Formula & Case & Method & Remark & net charge on O from ground-state IAO population analysis [e] \\
\hline
HfO2/SiO2 on Si(001) (model 2) & O atom (bonded to 2 Si at 1.68 to 1.70 Å and 1 Hf at 2.38 Å; 1.6 Å into the amorphous SiO2 from the SiO2/HfO2 interface nearest the channel's lower face) in a stack & HSE06 & one small model of the interface & -0.89 \\
amorphous Al2O3 film on bixbyite-phase In2O3(001) & O atom (bonded to 4 In at 2.13 to 2.24 Å; 7.5 Å into the bixbyite In2O3 from the interface) in a stack & HSE06 & one small model of the interface & -0.82 \\
SiO2 on Si(001) under 1.5% biaxial compression & O atom (bonded to 2 Si at 1.61 Å with an angle of 134°; 2.7 Å into the amorphous SiO2 from the interface) in a stack & HSE06 & one small model of the interface & -0.93 \\
nitrided SiO2 on the 4H-SiC{0001} faces & added O atom (bonded to 1 C at 1.43 Å and 1 Si at 1.73 Å with an angle of 123°; 0.6 Å into the amorphous SiO2 from the interface at the C face (000-1) of 4H-SiC) at interstitial O (charge -2; 0.6 Å into the amorphous SiO2 from the interface at the C face (000-1) of 4H-SiC) in a stack & HSE06 & one small model of the interface; a lower structure may be missing & -0.66 \\
monoclinic-phase (001) HfO2 on top of a-SiO2 & O atom (bonded to 2 Hf at 2.04 to 2.05 Å and 1 La at 2.29 Å; bonded to the added La; 2.0 Å into the monoclinic HfO2 from the interface) at an O vacancy with 2 La in place of 2 Hf beside it (charge -1; spin moment 1 μB; 0.9 Å into the monoclinic HfO2 from the interface) in a stack & HSE06 & one small model of the interface; includes a wider rearrangement of the stack & -0.72 \\
amorphous HfO2 film on amorphous Al2O3 & O atom (bonded to 1 Al at 1.77 Å and 2 Hf at 2.05 to 2.57 Å; 1.6 Å from the defect's centre; 0.5 Å into the amorphous HfO2 from the interface) at an O vacancy (charge +2; 1.0 Å into the amorphous Al2O3 from the interface) in a stack & HSE06 & one small model of the interface; includes a wider rearrangement of the stack & -0.87 \\
amorphous Al2O3 film on amorphous InGaZnO4 & O atom (bonded to 3 Al at 1.77 to 1.87 Å; 4.3 Å from the defect's centre; 4.6 Å into the amorphous Al2O3 from the interface) at an O vacancy (charge 0; 0.4 Å into the amorphous Al2O3 from the interface) in a stack & HSE06 & one small model of the interface; includes a wider rearrangement of the stack & -0.90 \\
amorphous ZrO2 on amorphous SiO2 & O atom (bonded to 4 Zr at 2.14 to 2.34 Å; 2.2 Å into the amorphous ZrO2 from the interface) in a stack & HSE06 & one small model of the interface & -0.84 \\
Al2O3 on In-terminated InP(001) & O atom (bonded to 1 Al at 1.75 Å and 2 In at 2.05 to 2.09 Å; 0.3 Å into the InP from the interface) in a stack & HSE06 & one small model of the interface & -0.88 \\
amorphous Al2O3 film on amorphous SiO2 & O atom (bonded to 3 Al at 1.75 to 1.88 Å; 5.2 Å into the amorphous Al2O3 from the interface) in a stack & HSE06 & one small model of the interface & -0.88 \\
amorphous HfO2 film on amorphous InGaZn4O7 & O atom (bonded to 4 Hf at 2.05 to 2.63 Å; 1.7 Å into the amorphous HfO2 from the interface) in a stack & HSE06 & one small model of the interface & -0.78 \\
non-crystalline Al2O3 on top of a single MoS2 monolayer & O atom (bonded to 3 Al at 1.76 to 1.84 Å; 1.9 Å into the amorphous Al2O3 from the interface) in a stack & HSE06 on HSE06+D3(BJ) geometries & one small model of the interface & -0.91 \\